Calculated properties

PET-OMat-S (machine-learned potential) run on CoMo4Nb5 (P4/mmm, No. 123), (110) surface plane, 6.8 Å thick film finished: surface energy per unit area = 2.44 J m⁻²
DFT-HSE06 run on RhHfGe (P-62m, No. 189), (10-10) surface plane, 22.7 Å thick film (remark: doubtful: it includes the strain energy of another functional's geometry) finished: surface energy per unit area = 2.45 J m⁻²
DFT-r2SCAN run on Pd4Bi3 (I4/mmm), (101) surface, 7.0 Å film finished: surface energy per unit area = 0.80 J m⁻²
MS1 run on BaSi2 (C2/m, No. 12), (010) surface plane, 8.3 Å thick film (remark: doubtful: it includes the strain energy of another functional's geometry) finished: surface energy per unit area = 0.58 J m⁻²
DFT-r2SCAN run on MoPd2Si3 (Pmc21), (010) surface, 18.3 Å film finished: surface energy per unit area = 2.60 J m⁻²
DFT-PBEsol run on ScY4La4 (I4/mmm, No. 139), (001) surface plane, 10.1 Å thick film finished: surface energy per unit area = 0.94 J m⁻²
rev-vdW-DF2 run on K2BeO2 (P21/c), (010) surface, 11.5 Å film (remark: doubtful: it includes the strain energy of another functional's geometry) finished: surface energy per unit area = 0.56 J m⁻²
DFT-HSE06 run on TlI3 (Pnma), (010) surface, 6.2 Å film finished: surface energy per unit area = 0.02 J m⁻²
PET-OMat-S (machine-learned potential) run on Zn4Th (I4/mmm, No. 139), (100) surface plane, 4.2 Å thick film finished: surface energy per unit area = 1.14 J m⁻²
HSE12s run on FeLaSi2 (Cmcm, No. 63), (001) surface plane, 4.0 Å thick film (remark: doubtful: it includes the strain energy of another functional's geometry) finished: surface energy per unit area = 0.59 J m⁻²
DFT (LDA) run on Cu7Ag2 (I4/mmm, No. 139), (001) surface plane, 15.2 Å thick film (remark: doubtful: it includes the strain energy of another functional's geometry) finished: surface energy per unit area = 1.24 J m⁻²
MACE-MPA-0 (machine-learned potential) run on Zr2Ti2CrN5 (I4/mmm), (110) surface, 8.7 Å film finished: surface energy per unit area = 1.20 J m⁻²